First-principles data

[r²SCAN] wurtzite beryllium telluride (101̄0), atoms: as cut: ionisation energy I at the semilocal level = 4.96 eV, semilocal EA = 2.38 eV
[r2SCAN+rVV10] alluaudite-type NaCdIn₂(PO₄)₃ (110): ionisation energy I at the semilocal level = 7.57 eV, semilocal EA = 3.60 eV